Simulation summary

We ran DD-PBE0 on N on O's site in amorphous In-Ga-Zn oxide (In:Ga:Zn = 2:2:1) (mean over sites) (remark: a learned potential made the glass; not checked against measurements, and a related check on crystals missed; a single hole may be bound too weakly) and found that its effective U parameter (correlation energy) is 0.21 eV.

When the SnS-type PbS monolayer (in a form with no polar shift, on its own relaxed lattice) is calculated with DFT (PBEsol) (remark: not checked against measurements; it has no polar well), the energy relative to the polar phase is 0.00 meV per 4-atom cell.